Computed values

We ran r2SCAN on the (10-10) surface of CsMnBr3 [P63/mmc] (19.6 Å film) (remark: not the ground state) and found that its surface energy is 0.11 J/m2.
We ran HSE06+D3 on monoclinic ZrHf2S4Se2 [Cm, no. 8] and found that its volume is 23.9 Å³/atom.
We ran HSE06 on a neutral vacant Al site (Va_Al) (site 1 of 5) in monoclinic ordered AlP0.8As0.2 [Cm, no. 8] (50-atom cell) (remark: doubtful: the run may have ended in a false, metastable or unconverged electronic or spin state) and found that its computed widest gap near the Fermi level is 0.985 eV, its computed gap between filled and empty levels is 0.385 eV, its net spin moment of the cell is 1 μB and its largest spin moment on one atom is 0.319 μB.
We ran BEEF-vdW on the (110) facet of cubic CoNiZn2 intermetallic [Fm-3m, no. 225] (8.0 Å film) (remark: doubtful: it includes the strain energy of another functional's geometry) and found that its surface energy is 1.52 J/m2.
We ran PBEsol on a neutral vacant Ag site (Va_Ag) (6-fold site) in rhombohedral titanium silver sulfide (Ti3Ag3S8) [R-3m, no. 166] (28-atom cell) and found that its density of states within about 0.4 eV of the Fermi level is 0.296 states/eV per atom.
We ran r2SCAN on a substitutional Al impurity at the Si site (Al_Si) in hexagonal Ca3SiO5 [P6_3mc, no. 186] (1 in 4) and found that its lattice constant a is 7.290 Å, its lattice constant c is 5.261 Å, its mean distance from the doped site to its 4 nearest neighbours is 1.763 Å and its change in volume per atom is -1.117 %.
When the (001) facet of monoclinic Y3Sc2 intermetallic [C2/c, no. 15] (4.1 Å film) is calculated with HSE06 (remark: doubtful: it includes the strain energy of another functional's geometry), the surface energy is 1.20 J/m2.
When a neutral Al-on-P antisite defect (Al_P) in hexagonal strontium aluminum phosphide (SrAl2P2) [P6_3/mmc, no. 194] (40-atom cell) is calculated with PBEsol (remark: doubtful: the moment doesn't fit the electron count, so bands are partly filled on this k-mesh), the net spin moment of the cell is 1.778 μB and the largest spin moment on one atom is 0.150 μB.
When the rhombohedral ordered Sc0.5Ga0.5N (10-10) surface [R-3m, no. 166] (5.4 Å film) is calculated with r2SCAN, the surface energy is 1.64 J/m2.
We ran HSE06 on a substitutional Li impurity at the Zn site (Li_Zn) in orthorhombic ZrZnInAl intermetallic [Pmmm, no. 47] (1 in 8) and found that its density of states within about 0.4 eV of the Fermi level is 0.239 states/eV per atom.
When a (001) film of CaMgS2 (about 8 Å thick (on the ordered crystal's own axes), with Mn for the outermost Mg) is calculated with r2SCAN, the net moment is 0.83 μB/atom.
When hexagonal Zr6Ga2Al intermetallic [P-62m, no. 189] is calculated with OFR2, the density of states within about 0.2 eV of the Fermi level is 1.180 states/eV per atom.
We ran r2SCAN on a neutral vacant Hf site (Va_Hf) in orthorhombic ordered Hf0.5Ti0.5Si2 [F222, no. 22] (36-atom cell) and found that its mean outward shift of the defect site's first shell of neighbours is -0.088 Å and its largest shift of a host atom is 0.220 Å.
When Pd5Ni7 [Cmmm] is calculated with r2SCAN, the net moment is 0.61 μB/atom.
We ran SOGGA on monoclinic barium calcium ruthenium selenide (Ba2CaRuSe6) [C2/m, no. 12] and found that its density of states within about 0.4 eV of the Fermi level is 0.672 states/eV per atom, its spin polarisation near the Fermi level is -3.24 % and its largest spin moment on one atom is 0.118 μB.
When the (100) facet of orthorhombic sodium uranium oxide (Na2UO4) [Pbam, no. 55] (14.2 Å film) is calculated with r²SCAN+D3(BJ), the ionization energy is 5.98 eV.
When Sn substituting for Ta (site 1 of 2) in 4Hc-TaSe2 [P63mc] (1 in 12) is calculated with PET-OMat-S (machine-learned potential) (remark: doubtful: it includes the strain energy of another functional's geometry), the substitution energy is 3.07 eV.
When a substitutional Ru impurity at the Rh site (Ru_Rh) in tetragonal RhIrAl4 intermetallic [P4/mmm, no. 123] (1 in 4) is calculated with PBEsol, the substitution energy is 0.51 eV.
We ran r2SCAN on a substitutional Sr impurity at the La site (Sr_La) in tetragonal calcium lanthanum cobalt germanide (CaLaCo4Ge4) [P4/mmm, no. 123] (1 in 4) and found that its lattice constant a is 3.976 Å, its lattice constant c is 10.46 Å, its mean distance from the doped site to its 16 nearest neighbours is 3.259 Å and its change in volume per atom is 0.226 %.
When A15 Nb3Te is calculated with r2SCAN, the density of states within about 0.4 eV of the Fermi level is 0.500 states/eV per atom.
When tetragonal MgHgGePbP4 [I-4, no. 82] is calculated with r2SCAN, the elastic constant C33 is 82.83 GPa, the elastic constant C44 is 42.28 GPa, the energy of mixing from Hg2GePbP4 and Mg2GePbP4 in the I-4 structure is 0.815 meV/atom, the Poisson's ratio (Hill average) is 0.291, the longitudinal speed of sound in a polycrystal is 4.427 km/s and the transverse speed of sound in a polycrystal is 2.403 km/s.
When a sheet of In2Po5 [C2/m] (2 layers) is calculated with HSE06+D3, the mean distance to the nearest neighbour is 2.908 Å, the height between the outermost atoms is 11.21 Å and the mean spacing of the layers is 6.921 Å.
When a neutral He interstitial defect (He_i) in monoclinic scandium nickel fluoride (ScNiF5) [C2/c, no. 15] (28-atom cell) is calculated with PBEsol (remark: not the ground state), the net spin moment of the cell is 8 μB and the largest spin moment on one atom is 1.687 μB.
We ran LDA on a neutral S interstitial in Ga2SSe2 [I41md] (50-atom cell, from the pure elements) (remark: doubtful: it includes the strain energy of another functional's geometry) and found that its defect formation energy is 0.00 eV.